First-principles data

compound  symmetry  method  result
SnC2N4  Pn-3m  DFT (r2SCAN)  50th-percentile optical transition energy 7.546 eV
Mg<sub>2</sub>TeSO<sub>8</sub>  P-4m2  MS1  50th-percentile optical transition energy 10.96 eV; enthalpy of mixing ΔH<sub>mix</sub> from the F-43m end members MgSO<sub>4</sub> and MgTeO<sub>4</sub> 16.11 meV per atom
pyrite-type tin(IV) oxide  Pa-3  M05-2X  50th-percentile optical transition energy 14.80 eV
La2Bi2O4I3Br  I4mm  r2SCAN+D3(BJ)  50th-percentile optical transition energy 6.066 eV; enthalpy of mixing ΔH<sub>mix</sub> from the P4mm end members LaBiO<sub>2</sub>I<sub>2</sub> and LaBiO<sub>2</sub>Br<sub>2</sub> 12.85 meV per atom